First-principles data

With GAM, we obtain for Hf incorporated on the Mn sublattice (Hf_{Mn}) (next to 4 Co and 4 Mn) in cubic AlCoMn2 [No. 216] (on 1 of 16 sublattice sites) (remark: doubtful: it includes the strain energy of another functional's geometry) a substitution energy of -0.33 eV.
Calculations on O incorporated on the N sublattice (O_{N}) in hexagonal GaInHf4N2 [No. 187] (on 1 of 8 sublattice sites) with PBEsol (remark: doubtful) yield a substitution energy of -0.61 eV.